Crystal & Symmetry & Theory & Remark & Average electron effective mass [m_e] \\
\hline
ordered ZnS0.5Se0.25Te0.25 & Pm & WC & - & 0.12 \\
ordered KLi2P0.5Sb0.5 & Pmm2 & r²SCAN & - & 0.31 \\
KAcPH & P4/nmm & GGA-PBEsol & - & 0.79 \\
Cs4HCl2Br & P2/m & r²SCAN & doubtful & 0.68 \\
CsRb3Au2HCl & Pm & r²SCAN & - & 0.67 \\
AgAlSiS4 & I-4 & N12 & - & 0.43 \\
MgSnPSb & I212121 & LDA & - & 0.08 \\
SrCaNCl & R-3m & r²SCAN & - & 0.57 \\
NaKSeO4 & I-4 & GGA-PBEsol & - & 0.65 \\
CdZn6O7 & R3m & r²SCAN & - & 0.16 \\
YGaOSe2 & P4/nmm & r²SCAN & - & 0.99 \\
ordered Rb1.5K0.5Te & P-4m2 & r²SCAN & - & 0.32 \\
AuGaS2 & I-42m & r²SCAN & - & 0.92 \\
BaInGeH & P3m1 & r²SCAN & - & 0.05 \\
Ca2AlTaO6 & Fm-3m & GAM & - & 0.86 \\
Al2Se2Te & I41md & rSCAN & - & 0.42 \\